compound	case	method	remark	result
interstitial N at the coincidence interface of Si-terminated CoSi2(111) with bcc Ta(110)	1 solute per 1.22 nm², 5:8 surface unit cell match, twist angle 24.7°, Ta strain 0.5% and -1.5%	r²SCAN	not checked against measurements; an idealized interface, with no sites tried inside the Ta; the conductor would break within itself first	free-surface segregation energy from its most stable form, which pushes one Co off its site into an interstice, in bulk CoSi2 (negative if bound) (solute on the Ta fracture surface) -4.57 eV
carbon incorporated interstitially at the coincidence phase boundary between Si-terminated, (111)-oriented CoSi₂ and (0001)-oriented titanium	1 solute per 0.86 nm², 7:12 surface unit cell match, twist angle 10.9°, Ti strain -2.2% and -2.2%	r²SCAN	not checked against measurements; an idealized interface, with no sites tried inside the Ti; the partner has distorted; it's nearly two separate defects in one place; the fracture surfaces are metastable; the host has moments that may be an artifact; the interface was relaxed in a higher electronic state; the conductor would break within itself first	free-surface segregation energy from its most stable form, which pushes one Co off its site into an interstice, in bulk CoSi2 (negative if bound) (solute on the CoSi2 fracture surface) -1.07 eV